DFT results

Q: What does r²SCAN+U give for trigonal NiLi2Na2F6 (P-31m, No. 162)?
A: The principal component of the electric field gradient at the sodium site is -0.98 ×10²¹ V/m², the sodium electric field gradient (EFG) asymmetry parameter is 0.00, the Na quadrupolar coupling magnitude is 2.46 MHz, the highest Na NQR frequency is 1.23 MHz, the principal component of the electric field gradient at the lithium site is 0.086 ×10²¹ V/m² and the lithium electric field gradient (EFG) asymmetry parameter is 0.00.

Q: What does r2SCAN meta-GGA give for orthorhombic Pd2RhCa5 (Pbam, No. 55)?
A: The principal component of the electric field gradient at the rhodium site is -6.89 ×10²¹ V/m², the rhodium electric field gradient (EFG) asymmetry parameter is 0.16, the principal component of the electric field gradient at the palladium site is -2.94 ×10²¹ V/m², the palladium electric field gradient (EFG) asymmetry parameter is 0.15, the Pd quadrupolar coupling magnitude is 46.9 MHz and the highest Pd NQR frequency is 14.0 MHz.

Q: What does r²SCAN+rVV10 give for orthorhombic CdKRb2Cl5 (Immm, No. 71)?
A: The principal component of the electric field gradient at the rubidium site is -3.55 ×10²¹ V/m², the rubidium electric field gradient (EFG) asymmetry parameter is 0.00, the Rb quadrupolar coupling magnitude is 11.5 MHz, the highest Rb NQR frequency is 5.73 MHz, the principal component of the electric field gradient at the potassium site is 0.82 ×10²¹ V/m² and the potassium electric field gradient (EFG) asymmetry parameter is 0.86.

Task: estimate the r²SCAN+U result for monoclinic NpFeSrO5 (C2/c, No. 15).
Answer: principal component of the electric field gradient at the strontium site 12.0 ×10²¹ V/m², strontium electric field gradient (EFG) asymmetry parameter 0.28, Sr quadrupolar coupling magnitude 88.7 MHz, highest Sr NQR frequency 14.7 MHz, principal component of the electric field gradient at the iron site -12.8 ×10²¹ V/m² and iron electric field gradient (EFG) asymmetry parameter 0.66

Q: What does r2SCAN meta-GGA give for YZrMn4Ge4 (P4/mmm)?
A: The principal component of the electric field gradient at the manganese site is 0.57 ×10²¹ V/m², the manganese electric field gradient (EFG) asymmetry parameter is 0.01, the Mn quadrupolar coupling magnitude is 4.58 MHz and the highest Mn NQR frequency is 1.38 MHz.

Task: estimate the r2SCAN meta-GGA result for monoclinic Ga2Sr8Ge (C2/m, No. 12).
Answer: principal component of the electric field gradient at the gallium site -5.08 ×10²¹ V/m², gallium electric field gradient (EFG) asymmetry parameter 0.82, Ga quadrupolar coupling magnitude 21.0 MHz, highest Ga NQR frequency 11.6 MHz, principal component of the electric field gradient at the germanium site 3.89 ×10²¹ V/m² and germanium electric field gradient (EFG) asymmetry parameter 0.10

Task: estimate the r2SCAN meta-GGA result for trigonal MoW4V (P-3m1, No. 164).
Answer: principal component of the electric field gradient at the vanadium site 0.54 ×10²¹ V/m², vanadium electric field gradient (EFG) asymmetry parameter 0.00, V quadrupolar coupling magnitude 0.685 MHz, highest V NQR frequency 0.147 MHz, principal component of the electric field gradient at the molybdenum site 1.52 ×10²¹ V/m² and molybdenum electric field gradient (EFG) asymmetry parameter 0.00

Q: What does r²SCAN+rVV10 give for monoclinic HgH2S (C2/m, No. 12)?
A: The principal component of the electric field gradient at the sulfur site is -22.0 ×10²¹ V/m², the sulfur electric field gradient (EFG) asymmetry parameter is 0.63, the S quadrupolar coupling magnitude is 37.0 MHz and the highest S NQR frequency is 19.7 MHz.

Task: estimate the r²SCAN+U result for Ba2YPuO6 (I4/m).
Answer: principal component of the electric field gradient at the barium site -9.45 ×10²¹ V/m², barium electric field gradient (EFG) asymmetry parameter 0.00, Ba quadrupolar coupling magnitude 54.0 MHz, highest Ba NQR frequency 27.0 MHz, principal component of the electric field gradient at the yttrium site -0.174 ×10²¹ V/m² and yttrium electric field gradient (EFG) asymmetry parameter 0.05

Task: estimate the r2SCAN meta-GGA result for EuZrF7 (P21).
Answer: principal component of the electric field gradient at the zirconium site 2.04 ×10²¹ V/m², zirconium electric field gradient (EFG) asymmetry parameter 0.71, Zr quadrupolar coupling magnitude 8.68 MHz and highest Zr NQR frequency 2.41 MHz

Task: estimate the r²SCAN+rVV10 result for In2SnTe (I-42d).
Answer: principal component of the electric field gradient at the tellurium site 1.41 ×10²¹ V/m² and tellurium electric field gradient (EFG) asymmetry parameter 0.00

Q: What does r2SCAN meta-GGA give for orthorhombic BiVTi6 (Amm2, No. 38)?
A: The principal component of the electric field gradient at the vanadium site is -2.77 ×10²¹ V/m², the vanadium electric field gradient (EFG) asymmetry parameter is 0.53, the V quadrupolar coupling magnitude is 3.48 MHz, the highest V NQR frequency is 0.724 MHz, the principal component of the electric field gradient at the bismuth site is -4.19 ×10²¹ V/m² and the bismuth electric field gradient (EFG) asymmetry parameter is 0.54.

Q: What does r2SCAN meta-GGA give for cubic ZnIrTi6 (Pm-3, No. 200)?
A: The principal component of the electric field gradient at the titanium site is 5.16 ×10²¹ V/m², the titanium electric field gradient (EFG) asymmetry parameter is 0.77, the Ti quadrupolar coupling magnitude is 30.8 MHz, the highest Ti NQR frequency is 6.19 MHz, the principal component of the electric field gradient at the iridium site is 0.00 ×10²¹ V/m² and the principal component of the electric field gradient at the zinc site is 0.00 ×10²¹ V/m².

Q: What does r²SCAN+rVV10 give for tetragonal C12H10CdN2O4 (I4_122, No. 98)?
A: The principal component of the electric field gradient at the nitrogen site is -7.23 ×10²¹ V/m², the nitrogen electric field gradient (EFG) asymmetry parameter is 0.21, the N quadrupolar coupling magnitude is 3.57 MHz, the highest N NQR frequency is 2.86 MHz, the principal component of the electric field gradient at the cadmium site is -5.10 ×10²¹ V/m² and the cadmium electric field gradient (EFG) asymmetry parameter is 0.95.

Task: estimate the r2SCAN meta-GGA result for Hf2Ta3Ge4 (P21/c).
Answer: principal component of the electric field gradient at the hafnium site 8.81 ×10²¹ V/m², hafnium electric field gradient (EFG) asymmetry parameter 0.36, Hf quadrupolar coupling magnitude 718 MHz and highest Hf NQR frequency 152 MHz

Q: What does r²SCAN+rVV10 give for CdGa2TeSe3 (P1)?
A: The principal component of the electric field gradient at the cadmium site is 2.23 ×10²¹ V/m², the cadmium electric field gradient (EFG) asymmetry parameter is 0.97, the principal component of the electric field gradient at the tellurium site is -26.2 ×10²¹ V/m² and the tellurium electric field gradient (EFG) asymmetry parameter is 0.70.

Task: estimate the r2SCAN meta-GGA result for hexagonal Hf4GeSiC2 (P-6m2, No. 187).
Answer: principal component of the electric field gradient at the carbon site 0.20 ×10²¹ V/m² and carbon electric field gradient (EFG) asymmetry parameter 0.00

Q: What does r2SCAN meta-GGA give for triclinic AgTl2LiF8 (P-1, No. 2)?
A: The principal component of the electric field gradient at the lithium site is -0.29 ×10²¹ V/m², the lithium electric field gradient (EFG) asymmetry parameter is 0.71, the Li quadrupolar coupling magnitude is 0.285 MHz, the highest Li NQR frequency is 0.154 MHz, the principal component of the electric field gradient at the thallium site is -11.1 ×10²¹ V/m² and the thallium electric field gradient (EFG) asymmetry parameter is 0.94.

Q: What does r2SCAN meta-GGA give for cubic PtSr2Ba6 (Fm-3m, No. 225)?
A: The principal component of the electric field gradient at the barium site is -2.80 ×10²¹ V/m², the barium electric field gradient (EFG) asymmetry parameter is 0.00, the Ba quadrupolar coupling magnitude is 16.0 MHz, the highest Ba NQR frequency is 8.00 MHz, the principal component of the electric field gradient at the strontium site is 0.00 ×10²¹ V/m² and the principal component of the electric field gradient at the platinum site is 0.00 ×10²¹ V/m².

Q: What does r²SCAN+rVV10 give for rhombohedral TlNaBr2 (R-3m, No. 166)?
A: The principal component of the electric field gradient at the sodium site is 0.134 ×10²¹ V/m², the sodium electric field gradient (EFG) asymmetry parameter is 0.00, the Na quadrupolar coupling magnitude is 0.337 MHz, the highest Na NQR frequency is 0.169 MHz, the principal component of the electric field gradient at the thallium site is -5.14 ×10²¹ V/m² and the thallium electric field gradient (EFG) asymmetry parameter is 0.00.

Q: What does r2SCAN meta-GGA give for Pd6AuAl2 (Fmmm)?
A: The principal component of the electric field gradient at the aluminum site is -0.63 ×10²¹ V/m², the aluminum electric field gradient (EFG) asymmetry parameter is 0.23, the Al quadrupolar coupling magnitude is 2.24 MHz and the highest Al NQR frequency is 0.665 MHz.

Task: estimate the r2SCAN meta-GGA result for tetragonal IrRh2Zr (P4/mmm, No. 123).
Answer: principal component of the electric field gradient at the zirconium site 1.61 ×10²¹ V/m², zirconium electric field gradient (EFG) asymmetry parameter 0.00, Zr quadrupolar coupling magnitude 6.86 MHz, highest Zr NQR frequency 2.06 MHz, principal component of the electric field gradient at the rhodium site -3.87 ×10²¹ V/m² and rhodium electric field gradient (EFG) asymmetry parameter 0.27

Q: What does r²SCAN+U give for monoclinic NiCu4Li3O8 (C2/m, No. 12)?
A: The principal component of the electric field gradient at the nickel site is -4.20 ×10²¹ V/m², the nickel electric field gradient (EFG) asymmetry parameter is 0.19, the Ni quadrupolar coupling magnitude is 16.5 MHz and the highest Ni NQR frequency is 8.28 MHz.

Task: estimate the r2SCAN meta-GGA result for rhombohedral Sn2Zn2Mg2Ba (R-3m, No. 166).
Answer: principal component of the electric field gradient at the barium site -1.22 ×10²¹ V/m², barium electric field gradient (EFG) asymmetry parameter 0.00, Ba quadrupolar coupling magnitude 6.93 MHz, highest Ba NQR frequency 3.47 MHz, principal component of the electric field gradient at the magnesium site 0.12 ×10²¹ V/m² and magnesium electric field gradient (EFG) asymmetry parameter 0.00